Simulation summary

Calculations on Sr2Rh4InSb3 in P-4m2 with r²SCAN yield an electric field gradient V_zz at Sr of 1.54 ×10²¹ V/m², a Sr-site field-gradient asymmetry parameter of 0.36, a Sr NQCC (absolute value) of 11.4 MHz, a frequency of the uppermost Sr NQR line of 1.88 MHz, an electric field gradient V_zz at In of -3.02 ×10²¹ V/m² and an In-site field-gradient asymmetry parameter of 0.00.
With r²SCAN, we obtain for hexagonal Sn₃Rh₂Zr₃ in No. 189 an electric field gradient V_zz at Sn of -10.5 ×10²¹ V/m² and a Sn-site field-gradient asymmetry parameter of 0.34.
Calculations on TlCu6S4 in I4/mmm with r²SCAN yield an electric field gradient V_zz at Tl of -0.15 ×10²¹ V/m² and a Tl-site field-gradient asymmetry parameter of 0.00.
With r²SCAN, we obtain for hexagonal Zn₃Ir₂Sc₃ in No. 189 an electric field gradient V_zz at Sc of 5.37 ×10²¹ V/m², a Sc-site field-gradient asymmetry parameter of 0.17, a Sc NQCC (absolute value) of 28.6 MHz, a frequency of the uppermost Sc NQR line of 6.11 MHz, an electric field gradient V_zz at Zn of 6.85 ×10²¹ V/m² and a Zn-site field-gradient asymmetry parameter of 0.32.
Calculations on monoclinic CrAl₂InSe₆ in No. 15 with r²SCAN yield an electric field gradient V_zz at In of -7.29 ×10²¹ V/m², an In-site field-gradient asymmetry parameter of 0.01, an In NQCC (absolute value) of 136 MHz, a frequency of the uppermost In NQR line of 22.7 MHz, an electric field gradient V_zz at Al of 1.00 ×10²¹ V/m² and an Al-site field-gradient asymmetry parameter of 0.92.
With r2SCAN+rVV10, we obtain for triclinic C₁₄H₁₄O₃S in No. 2 an electric field gradient V_zz at S of 1.40 ×10²¹ V/m², a S-site field-gradient asymmetry parameter of 0.64, a S NQCC (absolute value) of 2.34 MHz and a frequency of the uppermost S NQR line of 1.25 MHz.
Calculations on monoclinic GaAgKF₆ in No. 5 with r²SCAN yield an electric field gradient V_zz at K of -1.02 ×10²¹ V/m², a K-site field-gradient asymmetry parameter of 0.43, a K NQCC (absolute value) of 1.49 MHz, a frequency of the uppermost K NQR line of 0.768 MHz, an electric field gradient V_zz at Ag of -22.8 ×10²¹ V/m² and an Ag-site field-gradient asymmetry parameter of 0.30.
Calculations on cubic Si₆₄F in No. 215 with r²SCAN yield an electric field gradient V_zz at F of 0.00 ×10²¹ V/m².
With r²SCAN, we obtain for tetragonal In₄PtRh in No. 123 an electric field gradient V_zz at Rh of -0.43 ×10²¹ V/m², a Rh-site field-gradient asymmetry parameter of 0.00, an electric field gradient V_zz at In of -2.39 ×10²¹ V/m², an In-site field-gradient asymmetry parameter of 0.77, an In NQCC (absolute value) of 44.7 MHz and a frequency of the uppermost In NQR line of 7.08 MHz.
Calculations on hexagonal NbRb₆P₄ in No. 186 with r2SCAN+rVV10 yield an electric field gradient V_zz at Nb of 0.70 ×10²¹ V/m², a Nb-site field-gradient asymmetry parameter of 0.00, a Nb NQCC (absolute value) of 5.42 MHz and a frequency of the uppermost Nb NQR line of 0.904 MHz.
With r²SCAN, we obtain for YTi2 in Cmcm an electric field gradient V_zz at Y of -8.48 ×10²¹ V/m², an Y-site field-gradient asymmetry parameter of 0.26, an electric field gradient V_zz at Ti of 2.81 ×10²¹ V/m², a Ti-site field-gradient asymmetry parameter of 0.57, a Ti NQCC (absolute value) of 16.8 MHz and a frequency of the uppermost Ti NQR line of 3.48 MHz.
With r²SCAN, we obtain for TiNbGaAl in Pmmm an electric field gradient V_zz at Ti of 3.52 ×10²¹ V/m², a Ti-site field-gradient asymmetry parameter of 0.50, a Ti NQCC (absolute value) of 21.0 MHz, a frequency of the uppermost Ti NQR line of 4.38 MHz, an electric field gradient V_zz at Nb of 4.36 ×10²¹ V/m² and a Nb-site field-gradient asymmetry parameter of 0.89.